According to r²SCAN, tetragonal Sc4SiSe3 in I4/mmm (uniaxially strained by -2% along [100]) has a lattice constant c of 11.05 Å, a density of 4.584 g/cm³, a mean distance to the nearest neighbour of 2.650 Å, a shortest distance from Si to its first shell of neighbours of 2.613 Å, a longest distance from Si to its first shell of neighbours of 2.731 Å and a mean transverse strain of 0.290 %.
At the GGA-PBEsol level, tetragonal Ir5Al4Ge in P4/mmm (uniaxially strained by -1% along [110]) (remark: doubtful: the k-mesh, or the interpolation on it, may be too coarse) shows a lattice constant c of 15.99 Å and a mean transverse strain of 0.420 %.
At the r²SCAN level, rhombohedral magnesium metastannate in R3c (remark: doubtful: two programs disagree under PBEsol) shows a lattice constant c of 14.04 Å.
According to r²SCAN, LiHg2AlSe4 in I-4 (+1% biaxial strain in the (110) plane) has a lattice constant c of 12.03 Å, a density of 5.929 g/cm³, a mean distance to the nearest neighbour of 2.492 Å, a shortest distance from Se to its first shell of neighbours of 2.403 Å, a longest distance from Se to its first shell of neighbours of 2.702 Å and a strain normal to the (110) plane of -0.765 %.
At the r²SCAN level, CsKTiF6 in P312 (remark: doubtful: two programs disagree under PBEsol) shows a lattice constant c of 5.773 Å.
At the r²SCAN+D3(BJ) level, Bi2Te3-type In2Te3 in R-3m (+1.5% uniaxial strain along [11-20]) shows a lattice constant c of 29.23 Å, a density of 6.554 g/cm³, a mean distance to the nearest neighbour of 2.924 Å, a shortest distance from Te to its first shell of neighbours of 2.874 Å, a longest distance from Te to its first shell of neighbours of 3.166 Å and a mean transverse strain of -0.532 %. In the lab, In2Te3 (tetradymite type, R-3m) shows a = 4.27, c = 29.65 Å (high-pressure phase). In the lab, unstrained In2Te3 (β, sphalerite, F-43m) shows a density of 5.73 g/cm³.
According to r²SCAN, tetragonal Ti4Pt4In2BiSb in I-4 (uniaxially strained by +3% along [110]) has a lattice constant c of 12.34 Å, a density of 10.41 g/cm³, a mean distance to the nearest neighbour of 2.664 Å, a shortest distance from Sb to its first shell of neighbours of 2.661 Å, a longest distance from Sb to its first shell of neighbours of 2.681 Å and a mean transverse strain of -0.912 %.
At the r²SCAN level, tetragonal ordered Mg0.4Cd0.6Te in I-4m2 (uniaxially strained by +2.4% along [100]) shows a lattice constant c of 31.90 Å, a density of 4.871 g/cm³, a mean distance to the nearest neighbour of 2.819 Å, a shortest distance from Cd to its first shell of neighbours of 2.839 Å, a longest distance from Cd to its first shell of neighbours of 2.855 Å and a mean transverse strain of -0.832 %.
According to r²SCAN, trigonal CaCo2O6 in P-31m (uniaxially strained by +1.5% along [11-20]) has a lattice constant c of 5.010 Å, a density of 4.170 g/cm³ and a mean transverse strain of -0.515 %.
At the r²SCAN level, InGaPAs in P3m1 (+1.6% biaxial strain in the (10-10) plane) shows a lattice constant c of 20.55 Å, a density of 4.861 g/cm³, a mean distance to the nearest neighbour of 2.487 Å, a shortest distance from P to its first shell of neighbours of 2.395 Å, a longest distance from P to its first shell of neighbours of 2.597 Å and a strain normal to the (10-10) plane of -0.975 %.
According to r²SCAN, trigonal AgTlGeF6 in P312 (remark: doubtful: two programs disagree under PBEsol) has a lattice constant c of 5.355 Å.
According to r²SCAN, tetrarooseveltite (bismuth arsenate) (-1% equibiaxial strain in (110)) has a lattice constant c of 11.59 Å, a density of 7.679 g/cm³, a mean distance to the nearest neighbour of 1.815 Å, a shortest distance from As to its first shell of neighbours of 1.696 Å, a longest distance from As to its first shell of neighbours of 1.702 Å and a strain normal to the (110) plane of 1.065 %. As measured, unstrained BiAsO4 (tetragonal, I41/a) has a = 5.09, c = 11.724 Å. As measured, unstrained BiAsO4 (tetrarooseveltite, scheelite type, I41/a) has a density of 7.64 g/cm³ (from X-ray cell).